DFT results

Formula  Space group  Case  Theory  Electron affinity χ [eV]
(100)-oriented KLi2F3 surface  I4/mmm  9.4-Å-thick slab  DFT-LDA  1.30